Simulation summary

KGeNbO5 (Pna21) / r2SCAN+rVV10 / volume: 15.3 Å³ per atom